DFT results

Formula	Symmetry	Case	Functional	Remark	Result
anti-CdI2-type Ti2O	P-3m1	As substituting for Ti, 1 in 18	OFR2	-	average DOS within approximately ±0.4 eV of the Fermi level 0.486 states/eV per atom
Zr2AgSe4	I4_1/amd, #141	-	MS-PBEl	-	average DOS within approximately ±0.4 eV of the Fermi level 0.435 states/eV per atom
WRhPt14	P4/mmm, #123	neutral missing Pt atom (v_Pt) (site 1 of 5), cell size N_atoms = 32	DFT-PBEsol	-	average DOS within approximately ±0.4 eV of the Fermi level 1.250 states/eV per atom
SrNi4In2	I4/mcm, #140	Al substituting for In (Al_In), 1-in-8 replacement	DFT-HSE06	-	average DOS within approximately ±0.4 eV of the Fermi level 0.489 states/eV per atom
ZrNb3C3	R3m	-	DFT-PBEsol	-	average DOS within approximately ±0.4 eV of the Fermi level 0.541 states/eV per atom
Sc4As2PSe	P4/mmm, #123	-	DFT (LDA)	-	average DOS within approximately ±0.4 eV of the Fermi level 0.247 states/eV per atom; energy relative to the composition-weighted average of Sc4As3Se and Sc4P3Se in their Pm-3m forms 5.761 meV/atom
Sn4S3SeTe4	P3m1, #156	neutral Se-on-S antisite defect (Se_S) (site 3 of 3), cell size N_atoms = 36	DFT (LDA)	-	average DOS within approximately ±0.4 eV of the Fermi level 0.352 states/eV per atom
Ca2Rh3Ni	R-3m, #166	-	HSE12	-	average DOS within approximately ±0.4 eV of the Fermi level 0.493 states/eV per atom
La2Pd3AuSb4	P-4m2, #115	neutral Au-on-La antisite defect (Au_La), cell size N_atoms = 30	r2SCAN+SOC	-	average DOS within approximately ±0.4 eV of the Fermi level 0.365 states/eV per atom
FeCuGe4	Fmmm, #69	Cr substituting for Fe (Cr_Fe), 1-in-4 replacement	DFT-PBEsol	-	average DOS within approximately ±0.4 eV of the Fermi level 0.469 states/eV per atom
Hf4NbC2N3	Cm, #8	H substituting for C (H_C) (site 1 of 2), 1-in-6 replacement	DFT-PBEsol	-	average DOS within approximately ±0.4 eV of the Fermi level 0.312 states/eV per atom
Pt4SSe4Te3	Cm, #8	neutral S-on-Pt antisite defect (S_Pt) (next to 5 Se and 1 Te), cell size N_atoms = 24	rVV10	doubtful: it relaxed to a cell whose proportions differ from the given one's by over 8%	average DOS within approximately ±0.4 eV of the Fermi level 0.341 states/eV per atom
Ti4Zr2C5	C2/m, #12	Na substituting for Zr (Na_Zr), 1-in-6 replacement	r2SCAN+D3(BJ)	-	average DOS within approximately ±0.4 eV of the Fermi level 0.360 states/eV per atom
rutile vanadium dioxide	P4_2/mnm, #136	Pb substituting for vanadium (Pb_V), 1-in-8 replacement	DFT-PBEsol	-	average DOS within approximately ±0.4 eV of the Fermi level 0.489 states/eV per atom; degree of spin polarisation around E_F 53.99 %; net μ_spin per cell 6.242 μB; maximum local spin moment 0.924 μB
ScUCo3Ge	P6_3mc, #186	-	WC	-	average DOS within approximately ±0.4 eV of the Fermi level 1.146 states/eV per atom
SrLaCoH6	F-43m, #216	neutral missing Co atom (v_Co), cell size N_atoms = 36	DFT-r2SCAN	-	average DOS within approximately ±0.4 eV of the Fermi level 0.109 states/eV per atom; degree of spin polarisation around E_F 99.28 %; maximum local spin moment 1.185 μB